crystal  symmetry  system  functional  remark  result
monoclinic arsenic tritelluride  -  point defect Sn_{Te}, 4i site, CN = 3 (As), mean d = 2.80 Å  r2SCAN+rVV10  -  distance from the Sn atom to its nearest neighbour, As (charge 0) 2.71 Å; displacement of the Sn atom from the lattice site (charge 0) 0.13 Å; distance from the Sn atom to its nearest neighbour, As (charge -1) 2.77 Å; displacement of the Sn atom from the lattice site (charge -1) 0.27 Å; distance from the Sn atom to its nearest neighbour, As (charge -2) 2.77 Å; displacement of the Sn atom from the lattice site (charge -2) 0.35 Å
cubic BAs  F-43m  Sn on B's site  DD-RSH-CAM  this charge state isn't settled  distance from the Sn atom to its nearest neighbour, As (charge 0) 2.42 Å; displacement of the Sn atom from the lattice site (charge 0) 0.03 Å